{"formula": "wurtzite ZnO", "case": "Cd-on-Zn substitution, charge state q = 0", "xc": "HSE06", "Cd-O bond length (3 nearest O atoms) [Å]": 2.16, "k_stretch(Cd–O) for the 3 nearest O atoms [eV/Å²]": 7.1, "4th shortest Cd–O interatomic distance [Å]": 2.18, "bond-stretching force constant k between Cd and its 4th closest O atom [eV/Å²]": 6.2}